First-principles data

[HSE06 ΔSCF on r2SCAN+rVV10 geometries] bare Cu2O(111), surface Cu atom (bonded to O, and to C, O and Mo of the adsorbate; 0.7 Å below the adsorbate-free surface's top heavy atom) beside intact adsorbed Mo(CO)6, coverage 0.81 per nm² (remark: its lab check passed, but had no case like this; another termination may be more stable; the surface is metastable, as it has a lower form; partly dissociated, with a bond stretched by over 18%; includes a rearrangement of the slab; a bond of the surface opens; less sure for a transition metal in a compound): binding energy offset of the copper 2p3/2 photoemission peak from the substrate's own peak = 0.75 eV